MACE-MPA-0 (machine-learned potential) run on NaLi₂AcP₂ [P3̄m1, trigonal] (remark: without LO-TO splitting) finished: highest Γ-point phonon frequency = 357 cm^-1